Within a dielectric-dependent hybrid+SOC, the interface of CaSnO₃ with Ba₀.₅Pb₀.₅HfO₃, strained to SrSnO₃ (001) is found to have a band offset VBM(CaSnO₃) − VBM(Ba₀.₅Pb₀.₅HfO₃) of -1.18 eV, a calculated band gap of CaSnO₃ of 4.56 eV and a calculated band gap of Ba₀.₅Pb₀.₅HfO₃ of 3.98 eV. Within r2SCAN+rVV10, CuSnY in P6₃/mmc, #194 is found to have a cell volume per atom of 21.6 Å^3/atom. a Ni₂Si(101)/Li₃As(0001) stack was studied in r2SCAN+rVV10, where its shortest nearest-neighbour distance across the interface equals 2.31 angstrom and its interface dipole (ID) equals 2.69 eV. the 2D heterostructure WS₂/PtTeS was studied in r2SCAN+rVV10 with HSE06 band edges, where its band offset CBM(WS₂) − CBM(PtTeS) equals 1.42 eV. Within a dielectric-dependent hybrid+SOC, β-Al0.25In0.5Ga1.25O3/β-Al0.75In0.25GaO3 on β-Al0.25In0.25Ga1.5O3(010) is found to have a band offset CBM(β-Al₀.₇₅In₀.₂₅GaO₃) − CBM(β-Al₀.₂₅In₀.₅Ga₁.₂₅O₃) of 0.760 eV, a calculated band gap of β-Al₀.₂₅In₀.₅Ga₁.₂₅O₃ of 4.57 eV and a calculated band gap of β-Al₀.₇₅In₀.₂₅GaO₃ of 5.46 eV. CdHg₃O₁₆PbSn₃Zn₄ in P2, #3 was studied in DFT-HSE06, where its electron Fermi-surface complexity factor calculated with the HSE06 hybrid functional equals 1, its me* (HSE06, lightest direction) equals 0.20 m₀, its HSE06 electron effective mass along the heaviest direction equals 0.23 m₀, its smallest HSE06 direct gap between the first and second conduction bands near the band edge equals 2.55 eV, its assured n-type complexity factor calculated with the HSE06 hybrid functional equals 1 and its assured DOS mass md* for electrons from HSE06 equals 0.21 m₀. cubic CuI(110) grown on As₂Te₃(201) was studied in r2SCAN+rVV10 with HSE06 band edges, where its band offset VBM(CuI) − VBM(As₂Te₃) equals -0.0485 eV and its band offset CBM(CuI) − CBM(As₂Te₃) equals 1.84 eV. Within r2SCAN+rVV10, a TiO₂(100) (P4₂/mnm)/LiTaO₃(112̄0) stack is found to have a W_sep of 2.58 J m⁻², a shortest nearest-neighbour distance across the interface of 1.86 angstrom and an interface dipole (ID) of 0.334 eV. Within a dielectric-dependent hybrid+SOC, β-Al0.25In0.25Ga1.5O3/β-Al1.25Ga0.75O3 on β-Ga2O3(010) (remark: this method failed a lab check: barrier for holes) is found to have a band offset VBM(β-Al₀.₂₅In₀.₂₅Ga₁.₅O₃) − VBM(β-Al₁.₂₅Ga₀.₇₅O₃) of 0.0544 eV. Within r2SCAN+rVV10 with HSE06 band edges, Ru₅Si₃(010) on NbBO₄(100) (remark: this method failed a lab check: a barrier's change between two metals on one substrate) is found to have a barrier height ΦBn of 0.977 eV and a barrier height ΦBp of 3.33 eV. Within r2SCAN+rVV10, the TiS₂–1L-BiOI interface is found to have an ideal work of separation (unrelaxed) of 0.231 J m⁻², an interface distance d of 3.46 angstrom, a contact work function of 5.97 eV and a vacuum-level shift ΔE_vac upon sheet adsorption of -0.187 eV. Within r2SCAN+rVV10, a K(110)/RuAl(110) stack is found to have a W_sep of 1.20 J m⁻², a shortest nearest-neighbour distance across the interface of 2.98 angstrom and a CPD of -2.37 eV. Within r2SCAN+rVV10, a NaCl(100)/Si₃Ge(112) [diamond structure (110)] stack, coincidence cell 4 is found to have a W_sep of 0.276 J m⁻², a shortest nearest-neighbour distance across the interface of 2.23 angstrom and an interface dipole (ID) of -0.901 eV. Fm-3m NaBr(100) on P63/mmc LaSeF(10-10) was studied in r2SCAN+rVV10 with HSE06 band edges, where its band offset VBM(NaBr) − VBM(LaSeF) equals -1.26 eV and its band offset CBM(NaBr) − CBM(LaSeF) equals 1.63 eV. Within r2SCAN+rVV10, Ta(110) on Sn-ended Ti2SnC(0001) (211 MAX structure) is found to have a W_sep of 3.76 J m⁻², a min(W_sep, 2γ_metal) of 3.76 J m⁻², a contact angle (CA) of 71.7 degrees and an interface spacing of 2.36 angstrom. Within r2SCAN+rVV10, a MgAl₂O₄(110)/GaP(110) stack is found to have a W_sep of 1.14 J m⁻², a shortest nearest-neighbour distance across the interface of 1.94 angstrom and an interface dipole (ID) of -1.00 eV. RuO₂(100) on ε-GaSe(0001), coincidence cell 2 was studied in r2SCAN+rVV10 with HSE06 band edges (remark: this method failed a lab check: a barrier's change between two metals on one substrate), where its barrier height ΦBn equals 1.63 eV and its barrier height ΦBp equals 0.147 eV. Within DFT-r2SCAN, Ge₂O₆Pb in P3̄1m, #162 is found to have a net spin moment of 0.00 μ_B/atom. Within r2SCAN+rVV10, P42/mnm RuO2(110) on P-6m2 NbN(10-10) is found to have a W_sep of 1.39 J m⁻², a shortest nearest-neighbour distance across the interface of 2.07 angstrom and a CPD of -0.0144 eV. Pbcn FeAl3Si2(001) on Fm-3m KCl(100) was studied in r2SCAN+rVV10 with HSE06 band edges (remark: this method failed a lab check: a barrier's change between two metals on one substrate), where its barrier height ΦBn equals 1.04 eV and its barrier height ΦBp equals 5.55 eV. Within DFT-r2SCAN, a ZrSi₂ contact to Cd₂SeTe(001) is found to have an interface energy per unit area of -0.128 J m⁻². Within r2SCAN+rVV10, a CaSnF₆(011̄2)/SiC(111)B (F4̄3m) stack is found to have a W_sep of 1.58 J m⁻², a shortest nearest-neighbour distance across the interface of 1.78 angstrom and an interface dipole (ID) of 0.333 eV. Within DFT-r2SCAN, CaCo₂O₄ in P2₁/m, #11 is found to have a theoretical density of 4.94 g/cm^3, an energy relative to competing phases of -37 meV per atom and a cohesive energy Ec of 5.19 eV atom⁻¹. I4/mcm CuAl2(101) on P63mc AlN(10-10) was studied in r2SCAN+rVV10 (remark: this method failed a lab check: work of separation), where its W_sep equals 2.02 J m⁻². Within r2SCAN+rVV10 with HSE06 band edges, Ta₂N(0001) on 4H SiC(101̄0), coincidence cell 2 (remark: this method failed a lab check: a barrier's change between two metals on one substrate) is found to have a barrier height ΦBn of 1.33 eV and a barrier height ΦBp of 1.81 eV. Within DFT-r2SCAN, α-WB in I41/amd is found to have a ΔEf of -0.38 eV atom⁻¹. Experimentally, WB (I41/amd) has a formation enthalpy of -63 kJ/mol (α, tetragonal Bg α-MoB-type, 298 K). Within r2SCAN+rVV10, the Pb(111)–1L-MoS₂ interface is found to have an ideal work of separation (unrelaxed) of 0.448 J m⁻², an interface distance d of 3.23 angstrom, a contact work function of 3.85 eV and a vacuum-level shift ΔE_vac upon sheet adsorption of 0.690 eV. Fm-3m Ar(100) on Pnna GeAsSe(001) was studied in r2SCAN+rVV10, where its W_sep equals 0.143 J m⁻², its shortest nearest-neighbour distance across the interface equals 3.83 angstrom and its interface dipole (ID) equals -0.0882 eV. Within r2SCAN+rVV10 with HSE06 band edges, CsCl(110) grown on BaSnO₃(110) is found to have a band offset VBM(CsCl) − VBM(BaSnO₃) of -0.657 eV and a band offset CBM(CsCl) − CBM(BaSnO₃) of 3.35 eV. Within G0W0 from r2SCAN (with r2SCAN's spin-orbit coupling added), As₁₆B₂Be₃Ga₈GeSi₂ in P1, #1 is found to have a calculated G0W0+SOC direct band gap of 1.47 eV and a calculated difference between the direct and fundamental band gaps (G0W0+SOC) of 0.00 eV. Within HSE06+SOC, the interface of InAsSb (Sb content 6.25%) with In₀.₅Al₀.₅As₀.₉₃₇₅Sb₀.₀₆₂₅, strained to GaSb (001) is found to have a band offset CBM(In₀.₅Al₀.₅As₀.₉₃₇₅Sb₀.₀₆₂₅) − CBM(InAs₀.₉₃₇₅Sb₀.₀₆₂₅) of 0.579 eV, a band offset VBM(InAs₀.₉₃₇₅Sb₀.₀₆₂₅) − VBM(In₀.₅Al₀.₅As₀.₉₃₇₅Sb₀.₀₆₂₅) of 0.0972 eV, a calculated band gap of InAs₀.₉₃₇₅Sb₀.₀₆₂₅ of 0.208 eV and a calculated band gap of In₀.₅Al₀.₅As₀.₉₃₇₅Sb₀.₀₆₂₅ of 0.884 eV. a PdCu₃(111)/cubic C(111) stack was studied in r2SCAN+rVV10, where its shortest nearest-neighbour distance across the interface equals 2.02 angstrom.